Calculated properties

reconstructed m-HfO2(001) with S_O substitutions at 2.8 nm⁻², introduced after reconstruction of the bare surface, recoil ejection of S from the surface, outermost S atom with 2 S-Hf bonds to the surface, recoil along the outward surface normal, 1.06 nm² cell, 0 K | r²SCAN+rVV10 on r²SCAN geometries (remark: not checked against measurements) | unrelaxed removal energy of neutral S (all atoms fixed) 8.04 eV
dimerized Si(100) (2×1) with a single Br chemisorbed on every dimer atom, recoil ejection of SiBr from the surface, 1.18 nm² cell, 0 K, initial velocity along the outward normal given to the whole SiBr unit, which is anchored by 3 Si-Si bonds and whose Si sits 2.10 Å below the top atom | r2SCAN (remark: this method missed its lab check on differences between elements' cohesive energies) | energy cost of removing a neutral SiBr group with both fragment and surface held rigid 6.16 eV